Calculated properties

MgTiO3 (space group C2/m) | r2SCAN (remark: doubtful) | electron effective mass: 5.26 m0
monoclinic LuYMg₈Rb₂Sb₈ (space group C2/m) | PBEsol (remark: doubtful: the gap is so narrow that the bands may be inverted) | electron effective mass: 0.26 m0
Y5Sc3In4N12 (space group I-4m2) | LDA | electron effective mass: 0.23 m0
orthorhombic AlInSc₃N₅ (space group Imm2) | vdW-DF | electron effective mass: 0.36 m0
MgTiSnO5 (space group Cmc21) | r2SCAN | electron effective mass: 1.45 m0
hexagonal BN (space group P6̄m2), 2D sheet, 2 layers | r2SCAN+rVV10 | electron effective mass: 0.48 m0
tetragonal SnTiHf₂Pb₄O₁₂ (space group I4mm) | PBEsol | electron effective mass: 0.31 m0
tetragonal ordered AlP₀.₂As₀.₈ (space group I4̄m2) | MS2 (remark: doubtful) | electron effective mass: 0.33 m0
Ge4SSeTe2 (space group P21/m) | rev-vdW-DF2 | electron effective mass: 0.18 m0
orthorhombic LuLaO₂Cl₂ (space group Imma) | RPBE | electron effective mass: 2.63 m0
rhombohedral ZrNCl (space group R3̄m) | r2SCAN+rVV10 | electron effective mass: 0.81 m0
orthorhombic Hf₂ZrGeO₈ (space group Pmm2) | revPBE | electron effective mass: 0.73 m0
2H-PbI₂, 2D sheet, 1 layer | LDA | electron effective mass: 0.25 m0
orthorhombic Zn₂Mg₂S₃Te (space group Amm2) | PBE | electron effective mass: 0.19 m0
2H-MoTe2 (space group P63/mmc), sheet, 1 layer | LDA | electron effective mass: 0.57 m0
Tl3SiF7 (space group P4/mbm) | RPBE | electron effective mass: 0.48 m0